Ag₂CsO₄V (I4̄2m, No. 121) by r2SCAN shifted to the HSE06 gap -> refractive index at long wavelengths 2.06, electronic permittivity 4.23, refractive index at 589 nm 2.13, birefringence at long wavelengths 0.006, birefringence at 589 nm 0.018, Abbe number 18
CoBe (Pm-3m) by r2SCAN with spin–orbit coupling -> orbital moments (spins along a, Co) 0.038 μB
Sr10Pd (C2/m) by r2SCAN -> formation energy -0.15 eV per atom
Au₈InMg₂ (Immm, No. 71) by r2SCAN -> quadrupole coupling size (In) 246 MHz, highest NQR line (In) 40.9 MHz
F₆KMn₂Na (Cm, No. 8) by HSE06 -> sizes of the largest moments within atomic spheres (Mn) 4.25 μB
BaMg3Cu (Pm-3m) by r2SCAN -> mean Bader basin volume (Ba) 33.2 Å³, mean Bader basin volume (Mg) 14.5 Å³, mean Bader basin volume (Cu) 58.2 Å³
Rh₂Sn₂Zn₃ (P6₃/mmc, No. 194) by r2SCAN -> unscreened plasma energy of free electrons 5.50 eV, least unscreened plasma energy over polarisations 4.20 eV, lowest plasmon 14.45 eV, sunlight absorbed by an opaque piece 37 %, daylight through a 10 nm film 34 %, width of hyperbolic range 0.00 eV
BaYZn₂ (P4/mmm, No. 123) by r2SCAN -> states at the Fermi level per eV per atom of its element (Ba 5d) 0.67, states at the Fermi level per eV per atom of its element (Y 4d) 1.11, states at the Fermi level per eV per atom of its element (Zn 3d) 0.010
Nb₂PdPt (Cmmm, No. 65) by r2SCAN -> plasma frequency 6.23 eV, rms Fermi velocity 5.91 ×10⁵ m/s, resistivity times mean free path 8.01 ×10⁻¹⁶ Ω m², lowest plasma frequency 6.08 eV, highest plasma frequency 6.34 eV, resistivity times mean free path along best axis 7.95 ×10⁻¹⁶ Ω m²
AuGaNSr₂ (P2₁/m, No. 11) by r2SCAN -> electrons per atom (filled shells, Au 5d) 9.7, band centre from the Fermi level (filled shells, Au 5d) -4.69 eV, electrons per atom (filled shells, Ga 4s) 1.4, band centre from the Fermi level (filled shells, Ga 4s) -5.80 eV, electrons per atom (filled shells, Ga 4p) 2.0, band centre from the Fermi level (filled shells, Ga 4p) -2.91 eV
Ag₃Al₂Ga (Pmmn, No. 59) by r2SCAN -> width of hyperbolic range 0.00 eV, mean interband ε2 from 800 to 2500 nm 55
CuMg₂Nb₂O₈ (C2/c, No. 15) by r2SCAN+U -> quadrupole coupling size (Mg) 6.70 MHz, highest NQR line (Mg) 1.93 MHz, field gradient Vzz (Nb) 8.15 ×10²¹ V/m², field gradient's asymmetry (Nb) 0.21, quadrupole coupling size (Nb) 63.1 MHz, highest NQR line (Nb) 10.5 MHz
O₇VY₃ (C222₁, No. 20) by r2SCAN shifted to the HSE06 gap -> refractive index at 589 nm (along a) 2.30, refractive index at 589 nm (along b) 2.36, refractive index at 589 nm (along c) 2.32
O₁₅S₂Sb₆ (Ccc2, No. 37) by r2SCAN shifted to the HSE06 gap -> onset of direct absorption at 1 per μm 4.77 eV, calculated onset above band gap 0.20 eV, onset of direct absorption at 10 per μm 5.12 eV, direct absorption at 589 nm 0.00 per μm, efficiency of an ideal solar cell 0.5 μm thick by direct absorption 0.0 %
Mn₅Rh₆Sn (Immm, No. 71) by r2SCAN -> magnetic moment 0.00 μB per atom
Mg2AgAu4Al (R-3m) by r2SCAN -> field gradient Vzz (Mg) 0.31 ×10²¹ V/m², field gradient's asymmetry (Mg) 0.00, quadrupole coupling size (Mg) 1.51 MHz, highest NQR line (Mg) 0.453 MHz, field gradient Vzz (Ag) -0.49 ×10²¹ V/m², field gradient's asymmetry (Ag) 0.00
Cl₄Gd₄Os (C2/c, No. 15) by r2SCAN+rVV10 -> nearest neighbours (Gd–Cl) 2.83 Å, nearest neighbours (Gd–Os) 2.90 Å
Al₃CuY₈ (P6₃mc, No. 186) by r2SCAN -> quadrupole coupling size (Al) 3.18 MHz, highest NQR line (Al) 0.875 MHz
AlC₂InTi₄ (P6̄m2, No. 187) by r2SCAN -> unscreened plasma energy of free electrons 3.72 eV, least unscreened plasma energy over polarisations 1.78 eV, lowest plasmon 15.91 eV, sunlight absorbed by an opaque piece 49 %, daylight through a 10 nm film 24 %, width of hyperbolic range 0.00 eV
Ba₂InIrO₆ (C2/m, No. 12) by r2SCAN -> Curie temperature 32 K, mean field temperature 54 K, Curie Weiss temperature 53 K, magnon bandwidth 30 meV, spin wave stiffness 28 meV Å², exchange stiffness 0.16 pJ/m
Cl₆MnNaPb (C2, No. 5) by r2SCAN+U+rVV10 -> mean Bader charge (Na) 0.88 e, mean Bader charge (Pb) 1.38 e, mean Bader charge (Mn) 1.61 e, mean Bader charge (Cl) -0.64 e
C₁₄H₁₁NO (P1̄, No. 2) by r2SCAN+rVV10 -> calculated band gap 3.03 eV
BaPRhSr (Amm2, No. 38) by r2SCAN+rVV10 -> field gradient Vzz (Ba) 6.23 ×10²¹ V/m², field gradient's asymmetry (Ba) 0.24, quadrupole coupling size (Ba) 35.5 MHz, highest NQR line (Ba) 17.9 MHz, field gradient Vzz (Sr) 5.11 ×10²¹ V/m², field gradient's asymmetry (Sr) 0.58
BaBi₂Rh (Cmcm, No. 63) by r2SCAN+rVV10 -> interband ε2 (3 eV) 7.8, interband ε2 (5 eV) 8.4
Cl₂PaTe₂ (C2/m, No. 12) by r2SCAN+rVV10 -> sizes of spin moments (with spin-orbit coupling, Pa) 0.53 μB
Au₂MgPd₃ (P6̄2m, No. 189) by r2SCAN -> interband ε2 (0.5 eV) 46, interband ε2 (0.75 eV) 43, interband ε2 (1 eV) 31, interband ε2 (1.25 eV) 22, interband ε2 (1.5 eV) 19, interband ε2 (2 eV) 16
AcIO₆Zn (P312, No. 149) by r2SCAN shifted to the HSE06 gap -> refractive index at 589 nm (across c) 1.88, refractive index at 589 nm (along c) 1.87
NaGdTi2O6 (Pmn21) by r2SCAN -> formation energy -3.29 eV per atom
Ba₂CuPt₃Sn₄ (P4̄m2, No. 115) by r2SCAN -> electrons per atom (filled shells, Ba 5p) 6.0, band centre from the Fermi level (filled shells, Ba 5p) -13.38 eV, electrons per atom (filled shells, Pt 5d) 9.1, band centre from the Fermi level (filled shells, Pt 5d) -3.29 eV, electrons per atom (filled shells, Cu 3d) 9.8, band centre from the Fermi level (filled shells, Cu 3d) -2.96 eV
Ba2Pt6SbP (C2/m) by r2SCAN -> colour CIELAB (L*) 77, colour CIELAB (a*) 0.00, colour CIELAB (b*) 3, colour CIELAB (C*) 3
V2MoAl (P4/mmm) by r2SCAN -> field gradient Vzz (V) -2.95 ×10²¹ V/m², field gradient's asymmetry (V) 0.00, quadrupole coupling size (V) 3.71 MHz, highest NQR line (V) 0.795 MHz, field gradient Vzz (Mo) 6.32 ×10²¹ V/m², field gradient's asymmetry (Mo) 0.00
BCPr₂ (C2/m, No. 12) by r2SCAN+rVV10 (remark: metallic, and in good metals electrons carry most of the heat) -> bulk over shear modulus 2.16, longitudinal sound speed 3.75 km/s, transverse sound speed 2.00 km/s, mean sound speed 2.24 km/s, Debye temperature 236 K, minimum lattice thermal conductivity 0.54 W/(m K)